{"formula": "RbNbS₆", "sg": "#9", "xc": "HSE06", "computed minimum direct band gap [eV]": 2.71, "computed fundamental gap including spin–orbit effects [eV]": 2.63}
{"formula": "cubic iron diselenide", "xc": "HSE06", "computed minimum direct band gap [eV]": 1.58, "computed fundamental gap including spin–orbit effects [eV]": 1.57, "experiment": "FeSe2 (orthorhombic, Pnnm): band gap 1.0 eV"}